DFT results

When a free-standing rutile (P42/mnm) SnO2(100) slab with 6 cation layers (2×1 supercell, 2 HF adsorbed on each surface per 30 Å² cell) is calculated with one-shot HSE06 on r²SCAN+rVV10 orbitals and geometries (remark: this method missed its lab check; sensitive to the arrangement of H; the k-mesh can miss a band edge), the average bulk-referenced IP of the two surfaces is 9.31 eV.
When a freestanding (010)-oriented HfO2 thin film 6 cation layers thick, cut from the ferroelectric orthorhombic Pca2_1 phase (polar axis along c, 4 H2O adsorbed on each surface per 26 Å² cell) is calculated with r²SCAN+rVV10 (remark: not checked against measurements; some molecules are loosely bound and turn easily; sensitive to the arrangement of H; the k-mesh can miss a band edge), the ionisation energy I (mean of top and bottom faces) is 7.73 eV, the χ (mean of both faces) is 2.82 eV and the calculated band gap (counting any surface states) is 4.9 eV.
When a free-standing (110) film of 10 cation layers cut from zinc blende (F-43m) AlN (indexed on a 4.4 × 4.4 × 4.4 Å cell, 2×2 cell, with 3 H2O taken up on each face per 54 Å² cell) is calculated with r²SCAN+rVV10 (remark: the same calculation in HSE06 missed its lab check; sensitive to the arrangement of H; the k-mesh can miss a band edge), the average bulk-referenced IP of the two surfaces is 6.50 eV.
When a free-standing (101) film of 8 cation layers cut from polar orthorhombic (Pca21) ZrO2 (polar axis c, with 1 × (Cl⁻ added on the positive face and H⁺ added on the negative face) per 37 Å² cell) is calculated with HSE06 on r²SCAN+rVV10 geometries (remark: not checked against measurements; sensitive to the arrangement of H; the k-mesh can miss a band edge), the ionization potential (IP) on the positive-polarization side is 7.90 eV, the ionization energy (IE) at the face with negative polarization charge is 6.67 eV, the P+ surface electron affinity is 2.86 eV, the electron affinity of the negative polar surface is 1.63 eV and the calculated band gap (counting any surface states) is 5.0 eV.
We ran HSE06 on r²SCAN+rVV10 geometries on a freestanding (100)-oriented Hf0.5Zr0.5O2 thin film 6 cation layers thick, cut from the ferroelectric orthorhombic Pca2_1 phase (peroxide-forming O adatoms at a coverage of 2 per 26 Å² on each side, polar axis along [001], Hf and Zr on alternating planes) (remark: not checked against measurements; the k-mesh can miss a band edge) and found that its ionization potential (IP) on the positive-polarization side is 8.69 eV, its ionization energy (IE) at the face with negative polarization charge is 8.85 eV, its P+ surface electron affinity is 4.22 eV, its electron affinity of the negative polar surface is 4.38 eV and its calculated band gap (counting any surface states) is 4.5 eV.
When a free-standing rutile (P42/mnm) TiO2(110) slab with 4 cation layers (2×1 cell, with 2 × (O replaced by 2 F) on each face per 38 Å² cell) is calculated with r²SCAN+rVV10 (remark: not checked against measurements; the k-mesh can miss a band edge), the ionisation energy I (mean of top and bottom faces) is 9.03 eV, the χ (mean of both faces) is 6.72 eV and the calculated band gap (counting any surface states) is 2.3 eV.
When a free-standing rutile (P42/mnm) GeO2(101) slab with 6 cation layers (2×1 supercell, 5 H2O adsorbed on each surface per 46 Å² cell) is calculated with r²SCAN+rVV10 (remark: the same calculation in HSE06 missed its lab check; some molecules are loosely bound and turn easily; sensitive to the arrangement of H; the k-mesh can miss a band edge), the average bulk-referenced IP of the two surfaces is 6.95 eV.
When a free-standing HfO2 slab (parent phase: monoclinic P21/c, orientation: (001), cation layers: 6) (2×1 cell, bare, doped with 1 Al for Hf and 1 interstitial H per 53 Å² cell, dopants in the outermost cation layer) is calculated with r²SCAN+rVV10 (remark: not checked against measurements; the k-mesh can miss a band edge), the ionization energy of the surface near the dopants is 7.34 eV, the energy from the valence band maximum to the vacuum level at the far face is 7.41 eV, the electron affinity (E_vac − E_C), near-dopant face is 3.15 eV, the electron affinity of the far surface is 3.22 eV and the calculated band gap (counting any surface states) is 4.2 eV.